First-principles data

DFT (PBE) run on AsAu2BiO8 (C2), +3% [100] uniaxial strain, lateral dimensions fixed finished: electron band mass = 1.56 m_e
PET-OMat-S (machine-learned potential) run on Ni2RuSi6 (Immm) finished: lowest zone-centre optic mode frequency (negative when imaginary) = 109.5 1/cm